Computed values

Crystal, Symmetry, Case, Theory, Remark, Result
dissociation of adsorbed CH₃C(C)C(C)CH₂ into adsorbed CH₃C(C)C(C)CH and H on Ru(101̄1), -, -, rev-vdW-DF2, this method missed its lab check, reaction barrier measured from the adsorbed reactant 0.69 eV
the reaction cyclo[CH(SiI)CHCHCHCH]* → (Cp)* + SiI* on Ni/Si-terminated NiSi(111), -, -, rev-vdW-DF2, "the barrier may be too low, as DFT didn't follow the whole path", "stretched Si-C bond length in the TS geometry (bond breaking) 2.85 Å; absolute value of the transition-state imaginary frequency, frozen slab 57 cm^-1; total net Bader charge of the adsorbed species in the TS geometry -0.99 e; zero-point energy correction to the forward activation energy -0.03 eV"
reaction Mo((CH3)3CN)2(N(CH3)2)(NH3)* → Mo((CH3)3CN)2(NH3)* + N(CH3)2* on Mo/N-terminated β-Mo2N(001), -, -, RPBE//rev-vdW-DF2, "the program warned about an electronic state; the barrier may be too low, as DFT didn't follow the whole path", reaction barrier measured from the adsorbed reactant 0.78 eV
"strained Si(001)-2x1:H (+1.5% in-plane, negative for compression)", -, "reaction Si3H8(g) + H* → SiH3* + Si2H6(g) (exchange with a surface group; the molecule's Si atom gives one of its own H atoms to the leaving group, and takes the surface's) at a surface Si atom, 2.44 nm² simulation cell", RPBE//r2SCAN+rVV10, not checked against measurements; the saddle covers only part of the step, "activation energy from the adsorbed state 1.66 eV; transition state energy with respect to the isolated reactants 2.08 eV; backward barrier from the adsorbed products 1.86 eV; Ea,overall incl. desorption (largest energy increase from any state to a later one) 2.08 eV"
4H-SiC, P63mc, "F on C's site, 4H polytype, charge +1, Cs symmetry, atom: the defect's F, with 2 Si as neighbours", DFT (r2SCAN), -, bond angle θ(Si-F-Si) 150 deg
Sn in place of one Si atom 3.0 Å below the Co/Si-terminated CoSi(100) surface, -, -, RPBE on rescaled rev-vdW-DF2 geometries, the same calculation in rev-vdW-DF2 missed its lab check on pure metals, E_segr from a like site at 4.4 Å depth to this site (negative if exothermic) -0.11 eV
gas-phase ion-pair formation e⁻ + SiMe2(NCO) → SiMe2⁺ + NCO⁻ + e⁻, -, -, r2SCAN-D4//ωB97X-D3(BJ), not checked against measurements, "Eth (thermochemical, 0 K) 8.43 eV"
splitting of Co(C₂H₄)Cl* into CoCl* + C₂H₄* on the mixed aluminum/cobalt-terminated CoAl(110) surface, -, -, r2SCAN+rVV10//rev-vdW-DF2, this method puts whole depositions too far uphill; the energy of spin polarization is rev-vdW-DF2's; the program warned about an electronic state; the slab's lower magnetic state isn't used, ΔE_rxn (species adsorbed separately) -0.14 eV
NH₂ adsorbed on the Mo(110)(2×1)-O surface with O in threefold hollows at 1/2 ML, -, "molecular adsorption, coverage 0.89 nm⁻²", vdW-DF2, -, shortest N_ads–Mo_surf bond distance 2.22 Å
gas-phase reaction CoCp(CO)(PF3) → CoCp(PF3) + CO, -, -, CCSD(T)//PBE0-D3(BJ), -, bond dissociation energy at 298 K (as an enthalpy) 188.4 kJ mol⁻¹
Hf on In's site with added H near the interface of amorphous HfO2 on amorphous In2O3, -, 3.0 Å into the amorphous In2O3 from interface 1, DFT (r2SCAN), one site in one model; includes a wider rearrangement of the stack; not checked against measurements, "binding energy (positive if bound) relative to interstitial H 4.9 Å into the amorphous In₂O₃, Fermi level at the VBM of amorphous In₂O₃ -0.31 eV"
B2 ScPt, -, cell and coordinates from the r²SCAN meta-GGA, DFT-PBEsol, the lattice has imaginary phonons at 295 K in one or more functionals, average Fermi velocity 7.78 ×10⁵ m/s
substitutional Cl on the S site of freestanding single-layer Janus WSSe (2H phase), -, -, hybrid DFT (HSE06), -, equilibrium charge state at midgap 1 e; upper end of the range of stable charges 1 e; minimum stable defect charge q_min 0.00 e
the gas-phase reaction [AlI3]2 → 2 AlI3, -, -, ωB97M(2)//PBE0-D3(BJ), -, enthalpy of dissociation at 298 K 101.2 kJ mol⁻¹
a-Al₂O₃ with an OH site density of 7.2 sites/nm², -, "reaction O-H* + SiCl4 → O-SiCl3* + HCl, 1.11 nm² periodic slab model", optB88-vdW//r2SCAN+rVV10, r2SCAN+rVV10 missed its lab check on barriers; a higher saddle may lie on the way; one patch of a glass that a learned potential made; other bonds change too; the slab has a lower form, TS energy relative to separated reactants -0.70 eV
CsCl-type RuAl(110) / C54 TiSi2(001) junction, -, "written from lowest layer to highest, supercell of 8:5 surface cells, strained by no more than 1.1%, each crystal's close-packed rows at 24° to those just beneath, a-axis shortest, c-axis longest", RPBE, the same calculation in r2SCAN missed its lab check; an idealized interface, Wad (TiSi₂ on RuAl) 3.44 J/m^2
Si-O scission by H₃PO₄(aq) in Si(OH)₃-OAl(OH)₂(H₂O) (Al silicate cluster), -, "3 additional explicit H₂O, etchant at 1 mol L⁻¹, associative reaction path", LC-ωPBE-D3(BJ)/SMD//B3LYP-D4, "this method missed its lab check; includes the metal's uptake of water; the metal may hold too few waters; forms with a further bridge, which can be much lower, were left out", "G_rel of the product complex (25 °C, reference: infinitely separated reactants) -8.1 kJ mol⁻¹"
BN, F-43m, "La on B's site, neutral, 1e20 defects/cm³, 300 K, relaxation-time approximation", HSE06 (partly with r2SCAN force constants) + T-matrix and Boltzmann transport, "the same calculation in r2SCAN missed its lab check; from a small supercell, whose images affect the defect strongly", frequency at which the cumulative κL reaches 50% of its total 12 THz; phonon mean free path at 50% cumulative thermal conductivity 82 nm
otherwise clean Si₀.₅Ge₀.₅(001) 2×1 surface, -, "reaction Cl* + H* → HCl(g) (recombinative desorption) at neighbouring atoms of two dimers in one row (Si-Cl and Si-H), 2.46 nm² simulation cell", RPBE//r2SCAN+rVV10, r2SCAN+rVV10 missed its lab check on barriers; no saddle was found; one random arrangement of the alloy, ΔE‡ 2.06 eV
dissociation of adsorbed SiH₂F into adsorbed SiH₂ and F on Ir(211), -, -, harmonic transition-state theory on optB88-vdW//rev-vdW-DF2, the same calculation in rev-vdW-DF2 missed its lab check on barriers, "300 °C reverse rate constant per site at unit coverages, log10(k/s⁻¹) 7.8"
a vacancy of N at the 180° domain wall on (21-30) in wurtzite AlN, -, "an IDB* with a kink every 2½ cells, whose step moves those kinks, at +2% biaxial strain across the polar axis, charge +1, one defect per 82 Å² of wall", HSE06 on r2SCAN+rVV10 geometries, not checked against measurements, clean-wall barrier for an equal wall area 0.824 eV
"amorphous mixed oxide of indium, gallium and zinc in the atomic proportions 1:3:6", -, "O atom (bonded to 3 Ga; 2.73 Å from the defect) at an O vacancy holding two H (charge 0; as two H on metals; the missing O was bonded to 1 Ga and 3 Zn; nearest metals Zn at 2.0 Å, Zn at 2.1 Å, Ga at 2.6 Å, Zn at 2.8 Å and Zn at 3.3 Å)", LAK on r2SCAN geometries, such values missed their lab check; a learned potential made the glass, ¹⁷O quadrupolar coupling constant C_Q 4.67 MHz
gaseous SbHBr, -, name: bromohydridoantimony, binary-encounter-Bethe (BEB) theory on Hartree-Fock orbitals with an ωB97M-V threshold, not checked against measurements, peak value of the total electron ionisation cross-section Q_ion 9.34 Å²; electron impact energy at maximum σ_ion 55 eV
cubic diamond (C), -, substitutional Ag (Ag(C)), DFT (r2SCAN), this charge state isn't settled, Bader charge on Ag for defect charge state q = +1 0.62 e